First-principles data

Zn2SnO4 (P4122):Zr_Zn 6.25%, 1.5×10²¹ cm⁻³, periodic array of neutral dopants, site beside 6 O, at the undoped r2SCAN lattice, site symmetry 2, no spin-orbit coupling | HSE06 on r²SCAN geometries (remark: this method missed its lab check; another form is close in energy, and other methods may prefer it) | rigid-band blue shift of the absorption edge of the undoped host at the same electron density: 1.940 eV | electron effective mass from the plasma frequency (undoped host, rigid bands, same n): 0.567 m0 | bare plasma energy for the same number of electrons in the rigid bands of the undoped host: 2.74 eV
bare Pd(111), N atom (bonded to 2 C, and to Pd of the surface) of intact adsorbed pyridine, coverage 0.95 per nm² | r²SCAN ΔSCF on r²SCAN+rVV10 geometries (remark: not checked against measurements) | core-level N 1s binding-energy shift (relative to N bonded to 2 C in gaseous pyridine, after adding the adsorbate-free surface's work function): -1.44 eV | initial-state part of the N 1s shift (relative to N bonded to 2 C in gaseous pyridine, after adding the adsorbate-free surface's work function): 1.92 eV | final-state (screening) part of the N 1s shift (relative to N bonded to 2 C in gaseous pyridine, after adding the adsorbate-free surface's work function): -3.36 eV
amorphous InGaO_x (In/Ga = 1/5), In atom (bonded to 5 O; 3.82 Å from the defect) at interstitial H (charge -1; as H on metal; nearest metals In at 1.8 Å, In at 2.0 Å, Ga at 2.8 Å, Ga at 2.8 Å and In at 3.2 Å) | HSE06 on r²SCAN geometries (remark: such values missed their lab check, which had only other elements; a learned potential made the glass; usually not the lowest form at this charge; includes a lasting rearrangement of the glass) | indium-115 quadrupolar coupling C_Q: 85 MHz
otherwise clean InP(110) surface, reaction AsH2* → AsH* + H* (decomposition of an adsorbed fragment; the group's H moves to a surface P atom that is three or more bonds from its site) at two bonded surface atoms (In-AsH2 and P-H), 1.47 nm² cell | transition-state theory on r²SCAN+rVV10 (remark: this method missed its lab check on barriers) | log10 of the rate coefficient for crossing the barrier, in s⁻¹, at 400 °C: 3.7 | log10 of the rate coefficient for crossing the barrier, in s⁻¹, at 550 °C: 5.2 | log10 of the rate coefficient for crossing the barrier, in s⁻¹, at 700 °C: 6.3